1. two-atom system of uncharged H and Si in free space, lowest electronic state found, relative to the separated-atom limit: scalar-relativistic CCSD(T) (remark: not checked against measurements) interaction potential at an internuclear distance of 0.05 Å 2939.1 eV, interaction potential at an internuclear distance of 0.07 Å 1894.4 eV, interaction potential at an internuclear distance of 0.1 Å 1145.1 eV, interaction potential at an internuclear distance of 0.125 Å 811.6 eV, interaction potential at an internuclear distance of 0.15 Å 599.9 eV, interaction potential at an internuclear distance of 0.2 Å 357.9 eV